Calculated properties

[PBE0-D3(BJ)//ωB97X-D3(BJ)] gaseous RuCp, name: (cyclopentadienyl)ruthenium: electronic energy of the quartet relative to the doublet = 0.26 eV